With CAM-B3LYP, we obtain for InAl4AsPSb3 (Cm, No. 8) (remark: doubtful: it includes the strain energy of another functional's geometry) a mixing energy relative to InAl4As2Sb3 and InAl4P2Sb3 in the Cm structure of 1.221 meV/atom.